{"formula": "intermetallic Cu2RhTi3", "sg": "P4/mmm", "xc": "r2SCAN", "atomic volume [Å^3/atom]": 14.5}
{"formula": "intermetallic VAl12", "sg": "Im-3", "case": "Hg at the Al position, substitution level 1/24", "xc": "r2SCAN-L", "density of states N(E) averaged over approximately EF ± 0.4 eV [states/eV per atom]": 0.528}
{"formula": "TlTe (thallium telluride)", "sg": "C2/c", "case": "In at the Tl position, substitution level 1/16", "xc": "vdW-DF2", "remark": "doubtful", "density of states N(E) averaged over approximately EF ± 0.4 eV [states/eV per atom]": 0.271}
{"formula": "Ti3Ni2", "sg": "P4/mmm", "case": "(101) surface, 8.7 Å film", "xc": "PBEsol", "total magnetic moment per atom [μ_B/atom]": 0.15}
{"formula": "intermetallic PdAu2Al6", "sg": "C2/m", "case": "neutral Au monovacancy, 45-atom host supercell", "xc": "HISS", "density of states N(E) averaged over approximately EF ± 0.4 eV [states/eV per atom]": 0.270}
{"formula": "Ti3TaMo8", "sg": "Immm", "case": "(001) surface, 4.8 Å film", "xc": "r2SCAN+SOC", "density of states N(E) averaged over approximately EF ± 0.2 eV [states/eV per atom]": 1.359}
{"formula": "intermetallic Ti4CoNi3", "sg": "Amm2", "xc": "SevenNet-0 (machine-learned potential)", "formation energy [eV/atom]": -0.44}
{"formula": "SnGeSi2O8", "sg": "P2/m", "case": "neutral Ge vacancy, 48-atom cell", "xc": "r2SCAN+rVV10", "net spin magnetization integrated over the cell [μB]": 4, "largest local spin magnetic moment μ_spin [μB]": 0.702}
{"formula": "Cs2CaCdI6 (cesium calcium cadmium iodide)", "sg": "P-3m1", "case": "(10-10) slab, 14.3 Å slab", "xc": "PBEsol", "electron affinity [eV]": 3.02}
{"formula": "In3Al4P6As", "sg": "Cm", "case": "neutral In vacancy (site 2 of 3), 42-atom cell", "xc": "LDA", "remark": "doubtful: the moment doesn't fit the electron count, so bands are partly filled on this k-mesh", "net spin magnetization integrated over the cell [μB]": 1.169, "largest local spin magnetic moment μ_spin [μB]": 0.456}
{"formula": "Ti3B4 (titanium boride)", "sg": "C2/m", "case": "S at the B position (9-fold site), substitution level 1/20", "xc": "LDA", "remark": "doubtful: it includes the strain energy of another functional's geometry", "substitutional energy [eV]": -0.21}
{"formula": "FeTa2O6 (iron tantalum oxide)", "sg": "C2/m", "xc": "PBEsol", "remark": "without LO-TO splitting", "highest-frequency Γ mode without LO–TO splitting [1/cm]": 832}
{"formula": "V6AuSi (vanadium gold silicide)", "sg": "Pm-3", "case": "neutral Si monovacancy, 32-atom host supercell", "xc": "PBEsol", "density of states N(E) averaged over approximately EF ± 0.4 eV [states/eV per atom]": 1.264, "net spin magnetization integrated over the cell [μB]": 0.000, "largest local spin magnetic moment μ_spin [μB]": 0.000}
{"formula": "intermetallic ScZr3Pd12", "sg": "P4/mmm", "case": "neutral Zr monovacancy (site 2 of 2), pure-element reservoirs, 32-atom supercell", "xc": "PBEsol", "defect formation energy [eV]": 5.17}
{"formula": "ScTiIr", "sg": "P-62m", "xc": "r2SCAN", "formation energy [eV/atom]": -0.82}
{"formula": "SrPt2InSb", "sg": "P21/m", "xc": "HISS+SOC", "density of states N(E) averaged over approximately EF ± 0.2 eV [states/eV per atom]": 0.412}